DFT results

C (Fd-3m), Mg on C's site next to Sn on C's site, charge -1, spin 1/2, about C1 symmetry | DD-PBE0 on HSE06 geometries | net unpaired spin on all carbon atoms combined 0.98 electrons | net unpaired spin on all magnesium atoms combined 0.02 electrons | net unpaired spin on all tin atoms combined 0.01 electrons
unmodified tantalum (110), ordered monolayer of the phosphonic acid C11H26NO3P (R-PO(OH)2 → RPO3H* + ½ H2, R = 11-aminoundecyl), 3.72 × 10¹⁴ molecules/cm², 2 per cell | rev-vdW-DF2 | n(gauche) for the tail bonds 0 per cell | average number of bonds anchoring the adsorbate to the surface 3 per molecule | mean bond length between adsorbate O and surface Ta 2.23 Å
F at the (20-21)[1-210] symmetric tilt grain boundary in hcp Ru, substituting for Ru, 1.39 solute atoms per nm² | r2SCAN + Landauer transport (remark: this method missed its lab check on pure metals' clean boundaries; may not be converged) | RA_doped − RA_clean 0.073 fΩ m² | ASR (area-specific resistance) 0.539 fΩ m² | R̄ 44.7 % | Landauer conductance per unit area 0.8300 ×10¹⁵ S/m²
a-InGaO (In:Ga = 1:5), O atom (bonded to 3 Ga; to 4 Ga without the defect; 2.99 Å from the defect) at an O vacancy holding one H (charge -1; as H on metal; the missing O was bonded to 1 In and 2 Ga; nearest metals Ga at 1.6 Å, Ga at 2.0 Å, In at 2.2 Å, Ga at 3.3 Å and Ga at 3.3 Å) | LAK on r2SCAN geometries (remark: such values missed their lab check; a learned potential made the glass; metals trap two of the electrons, and in HSE06 such forms are almost never as stable as charge +1) | C_Q(¹⁷O) 2.82 MHz
surface reaction ScBr₂(ads) → ScBr(ads) + Br(ads) on ScSi(010) with mixed Sc/Si termination (c < a < b) | r2SCAN+rVV10//rev-vdW-DF2 (remark: the same calculation in rev-vdW-DF2 missed its lab check) | energy barrier for the surface reaction from the adsorbed initial state 1.23 eV
wurtzite GaN (No. 186), complex formed by a substitutional Mn impurity at the Ga site and a substitutional Mg impurity at the Ga site (MnGa–MgGa), lowest-energy configuration for each charge state | DFT (r2SCAN) (remark: not checked against measurements) | relaxation volume ΔV_rel of the 0 charge state 2.1 Å3 | slope of the defect formation energy versus biaxial strain in the (001) plane (tensile positive) for charge state 0 -90 meV/% | rate of change of the formation energy with uniaxial-stress tensile strain along [100], q = 0, lowest value over orientations -68 meV/% | strain sensitivity of the defect formation energy under [100] uniaxial tensile stress, signed maximum over orientations (q = 0) -12 meV/%
MoF₅* → MoF₄* + F* step on Si-terminated t-MoSi₂(112) at a CH₃ precoverage of 6.5 nm⁻², simulation cell of 1.24 nm² in the surface plane | harmonic transition-state theory on rev-vdW-DF2 (remark: this method missed its lab check on clean surfaces' barriers; the surface itself rearranges; the layer rearranges into a higher form than its reference, and a lower one may exist; the layer has a lower arrangement that the search missed; the saddle has no imaginary mode on a rigid slab; may include a further rebuilding of the surface; may be too fast, as any rise to the separated fragments isn't counted) | log₁₀ of the forward rate constant kf (s⁻¹) at 200 °C 9.0 | log₁₀ of the forward rate constant kf (s⁻¹) at 300 °C 9.6 | log₁₀ of the forward rate constant kf (s⁻¹) at 400 °C 10.0
near-interface Si dangling bond with three C back-bonds at SiO₂/4H-SiC(112̄0), 0.8 Å into the 4H-SiC from interface 1, total charge 0, reaction: Si-H + H′2 → Si-H′ + HH′ | hybrid DFT (HSE06) (remark: one path at one site in one model; an end point may not be fully relaxed; the products have a lower arrangement; this method missed its lab check) | barrier height for the reverse reaction 2.49 eV | reaction energy 0.12 eV
trigonal Cu₂Al₃ (No. 164), isolated [0001] nanowire with a diameter of 0.43 nm, made, 5-atom Al₃Cu₂ repeat unit | RPBE on rescaled r2SCAN geometries (remark: not checked against measurements) | excess energy with respect to bulk at 0 K 1.014 eV atom⁻¹ | effective surface energy γ_eff at 0 K (excess energy per nominal area) 1.16 J/m^2
monoclinic (P21/c) ZrO2 with Ba on 6.25% of the cation sites and Ta on 12.5% of the cation sites, stress-free, one quasi-random Zr26Ta4Ba2O64 cell | r2SCAN+rVV10 (remark: not checked against measurements) | mean optical dielectric constant 4.95
amorphous Ga-Zn oxide (Ga:Zn = 2:1), Ga atom (neighbours O at 1.81, 1.83, 1.89 and 1.92 Å; nearest metal Ga at 2.72 Å; 3.09 Å from the defect) at interstitial H (charge +1; as a hydroxyl; nearest metals Zn at 2.3 Å, Ga at 2.4 Å, Zn at 2.8 Å, Ga at 3.0 Å and Ga at 3.1 Å) | HSE06 ΔSCF on r2SCAN geometries (remark: not checked against measurements; a learned potential made the glass; without the cell's charged background, about 0.2 eV higher per unit of positive charge) | EB(Ga 2p) − ⟨EB(Ga 2p, defect-free film)⟩ 0.78 eV
4H-SiC(0001̄) with one H on each top C atom, after adsorbing 2.0 O per nm², reaction H2O(g) → O(surface) + H2(g), lateral cell area of 0.98 nm² | RPBE//r2SCAN+rVV10 (remark: r2SCAN+rVV10 missed its lab check on metals; a rebuilt layer, which a real surface needn't reach; on the hexagonally stacked one of this polytype's two terraces) | mean energy of reaction for building up this coverage from zero 0.67 eV
tetragonal TaP (No. 109), freestanding 1.14 nm thick membrane with (001) surface orientation, made, 8 atomic planes, different top and bottom terminations (top: Ta), ordered array of 9 O adatoms per nm² on the upper surface, at 300 K, current flow in the better-conducting in-plane ⟨100⟩ direction | RPBE on rescaled r2SCAN geometries (remark: not checked against measurements) | ballistic conductance per unit width at E − EF = -0.2 eV 5.62 G₀/nm | ballistic conductance per unit width at E − EF = -0.1 eV 5.08 G₀/nm | ballistic conductance per unit width at E − EF = +0.1 eV 3.67 G₀/nm | ballistic conductance per unit width at E − EF = +0.2 eV 3.44 G₀/nm
amorphous In-Ga oxide (In:Ga = 3:1), In atom (bonded to 6 O at 2.09 to 2.37 Å), defect-free, quenched sample 6 | r2SCAN with semicore states (remark: such values missed their lab check, which had only other elements; a learned potential made the glass) | ¹¹⁵In C_Q 111 MHz
the reaction CO2* → CO* + O* on Hf/N-terminated HfN(100) | harmonic transition-state theory on optB88-vdW//rev-vdW-DF2 (remark: the same calculation in rev-vdW-DF2 missed its lab check on barriers) | log₁₀ of the forward rate constant kf (s⁻¹) at 200 °C 11.4 | log₁₀ of the forward rate constant kf (s⁻¹) at 300 °C 11.9 | log₁₀ of the forward rate constant kf (s⁻¹) at 400 °C 12.2 | log10 kb (s⁻¹ per site, unit coverages) at 300 °C 9.7 | log₁₀ of the surface reaction probability per collision from the gas phase at 300 °C 0.0
fourth transition state in the aqueous cleavage of the Si-O bond of Si(OH)2F-OH by water (helped by H3PO4), 3 further explicit waters, etchant at 1 mol/L, associative path; at this point: Si-O breaks | B3LYP-D4/C-PCM | Si–O(leaving group) distance 2.228 Å | imaginary-mode frequency νi (magnitude) 139 cm^-1